Compound  Space group  System  Method  Result
C  -  sheet, +0.8% biaxial strain in its plane  LCBOP (force field)  total energy per atom referenced to zero strain 4.099 meV atom⁻¹; average in-plane stress (tensile positive) 3.060 N/m
Sc2InGaO6  R3  +0.5% biaxial strain in the (0001) plane  MACE-MPA-0 (machine-learned potential)  total energy per atom referenced to zero strain 0.621 meV atom⁻¹; half-trace of the in-plane stress tensor (compression negative) 1.661 GPa
wurtzite InN  P63mc  +0.75% shear strain between [11-20] and [0001]  PET-OMAD-S (machine-learned potential)  total energy per atom referenced to zero strain 0.123 meV atom⁻¹; tangential stress 0.332 GPa
rutile-type RuO2  -  ε_biax = +1.2% in the (001) plane  GFN1-xTB (tight binding)  total energy per atom referenced to zero strain 3.205 meV atom⁻¹; half-trace of the in-plane stress tensor (compression negative) 3.319 GPa